Calculated properties

| crystal | symmetry | method | remark | enthalpy of formation [eV/atom] |
|---|---|---|---|---|
| TiTa2Si6 | No. 21 | PW91 | doubtful: it includes the strain energy of another functional's geometry | -0.47 |